Simulation summary

r²SCAN with HSE06 band edges predicts that B-site Be (Be(B)) in Sr6CaZrB6O18 (R-3) has an E_ZPL (electron capture, initial charge 0) of 4.66 eV, a relaxation energy E_rel (electron capture, initial charge 0) of 1.50 eV, a mean phonon energy ħω for electron capture at q = 0 of 66 meV, a lower bound to the Huang-Rhys S factor for electron capture at a centre in charge state 0 of 22.6, a classical barrier height Eb for radiationless electron capture at defect charge 0 of 1.68 eV and a photoluminescence peak energy for radiative recombination of a conduction-band electron with the defect in charge state 0 of 3.17 eV.